First-principles data

MVS gives Pt2PdAl [P4/mbm] a density of states within about 0.4 eV of the Fermi energy of 0.532 states/eV per atom.

DFT-HSE06 predicts that a neutral Sc vacancy in LiScTl2F6 [Fm-3m] (40-atom cell, from the pure elements) (remark: doubtful: it includes the strain energy of another functional's geometry) has an E_form of 13.09 eV.

TM predicts that manganese substituting for iridium (Mn_Ir) (site 1 of 3) in orthorhombic Ir4TiLa2Ge3 [C222] (site fraction 1/12) has a density of states within about 0.4 eV of the Fermi energy of 0.699 states/eV per atom, a spin polarization near the Fermi level of -2.88 %, a total spin magnetic moment of the cell of 2.501 μB and a max. atomic spin moment m_s of 2.848 μB.

r²SCAN+D3(BJ)-ATM predicts that the (100) facet of tetragonal ZnHg2STe2 [I-4m2] (slab thickness = 4.3 Å) has an E_surf of 0.26 J m⁻².

DFT-r2SCAN gives kesterite CZTSe an a-axis length of 5.703 Å and a unit cell dimension c of 11.37 Å. Experiment gives it a = 5.688, c = 11.338 Å (XRD).

SOGGA predicts that oxygen substituting for fluorine (O_F) in cubic WLiF6 [Fm-3m] (site fraction 1/24) has a density of states within about 0.4 eV of the Fermi energy of 0.824 states/eV per atom.

DFT-HSE06 gives beryllium substituting for gallium (Be_Ga) in chalcopyrite copper gallium diselenide (site fraction 1/10) a theoretical maximum bandgap in the neighbourhood of the Fermi energy of 1.473 eV and a theoretical energy gap between occupied and unoccupied states of 0.000 eV. Measurements on undoped CuGaSe2 (chalcopyrite, I-42d) find a band gap of 1.7 eV (298 K).

DFT-HSE06 predicts that orthorhombic MgFr2S2 [Ibam] has a mean atomic volume of 35.3 A^3/atom.

DFT-PBEsol gives the (100) surface of Au4Cu [I4/m] (6.4 Å film) a ⟨d_NN⟩ of 2.695 Å, a separation of the film's two opposite outermost atomic planes of 5.574 Å and a shortest nearest-neighbor distance of 2.664 Å.

GAM predicts that Ta2Pt9Ni [P4/mmm] has a density of states within about 0.4 eV of the Fermi energy of 0.756 states/eV per atom, a spin polarization near the Fermi level of -41.83 % and a max. atomic spin moment m_s of 0.807 μB.

DFT-HSE06 predicts that monoclinic Ag2Sc2Sr2TeSe5 [Cm] has an optical absorption threshold at 10 per micron of 2.830 eV, a reflectance R at λ = 589 nm of 25.27 %, an index of refraction at 589 nm of 3.019, a 589 nm extinction coefficient of 0.079, an index of refraction at 193 nm of 2.135 and a 193 nm extinction coefficient of 1.607.

r²SCAN+rVV10 predicts that arsenic substituting for silicon (As_Si) in monoclinic ZnAg2SiO4 [Pc] (site fraction 1/4) has a substitutional energy of 5.24 eV.